Calculated properties

When Pt3CoSc4 in #25 is calculated with MACE-MPA-0 (machine-learned potential) (remark: doubtful: it relaxed to a cell whose proportions differ from the given one's by over 8%), the ΔE_f is -0.95 eV atom⁻¹.
We ran DFT-LDA on CoRuW in #194 and found that its ΔE_f is -0.08 eV atom⁻¹.
When Pb2CdZnSe4 in Pm is calculated with r2SCAN meta-GGA, the ΔE_f is -0.63 eV atom⁻¹.
We ran SOGGA on Ni3Co4Ag in #12 (remark: doubtful: it includes the strain energy of another functional's geometry) and found that its ΔE_f is 0.19 eV atom⁻¹.
When Bi2ZnZr6 in #189 is calculated with WC, the ΔE_f is -0.39 eV atom⁻¹.
When W6Ti7O30 in #143 is calculated with r2SCAN meta-GGA, the ΔE_f is -2.72 eV atom⁻¹.
When Pb3MgS2SeTe in #107 is calculated with r2SCAN meta-GGA, the ΔE_f is -0.75 eV atom⁻¹.
When Fe2MnTi in #123 is calculated with DFT (PBEsol), the ΔE_f is -0.19 eV atom⁻¹.
We ran DFT (PBEsol) on Bi2LaLi2Ag in #164 and found that its ΔE_f is -0.60 eV atom⁻¹.
We ran HSE06 hybrid DFT on Ga2CoSSe3 in #1 (remark: not the ground state) and found that its ΔE_f is -0.78 eV atom⁻¹.
When Y2TeO6 in I-42m is calculated with rMS-RPBEl, the ΔE_f is -2.21 eV atom⁻¹.
We ran r2SCAN meta-GGA on TiCs2Cl2Br4 in #139 and found that its ΔE_f is -1.97 eV atom⁻¹.
We ran SevenNet-0 (machine-learned potential) on ZnMgPb2Te4 in #47 and found that its ΔE_f is -0.39 eV atom⁻¹.
When TaHf3C4 in #221 is calculated with TPSS, the ΔE_f is -1.05 eV atom⁻¹.
We ran HSE06 hybrid DFT on CsNO2 in P3121 and found that its ΔE_f is -0.92 eV atom⁻¹. Experimentally, CsNO2 (Pm-3m) has a formation enthalpy of -85 kcal/mol (298 K).
We ran vdW-DF3-opt2 on Be3SeTe2 in #9 (remark: doubtful: it includes the strain energy of another functional's geometry) and found that its ΔE_f is -0.52 eV atom⁻¹.
When Pb3Cl4Br2 in #164 is calculated with DFT-LDA (remark: doubtful: it includes the strain energy of another functional's geometry), the ΔE_f is -1.24 eV atom⁻¹.
We ran DFT-LDA on Nb2Pt3S8 in #164 (remark: doubtful: it includes the strain energy of another functional's geometry) and found that its ΔE_f is -0.65 eV atom⁻¹.
We ran r2SCAN meta-GGA on La2Ti2O7 in P21 and found that its ΔE_f is -3.64 eV atom⁻¹.
We ran rev-vdW-DF2 on In4Se3S in #156 and found that its ΔE_f is -0.51 eV atom⁻¹.
We ran r2SCAN-L on YLaNa2Se4 in #10 and found that its ΔE_f is -1.92 eV atom⁻¹.
We ran DFT (PBEsol) on CrRh6Ag in P4/mmm and found that its ΔE_f is 0.04 eV atom⁻¹.
We ran rev-vdW-DF2 on PbCa2Cl6 in #162 (P-31m ordering, 33% unlike pairs) and found that its ΔE_f is -2.14 eV atom⁻¹.
When Ni7PtCuRu3 in #47 is calculated with AM05 (remark: doubtful: it includes the strain energy of another functional's geometry), the ΔE_f is 0.16 eV atom⁻¹.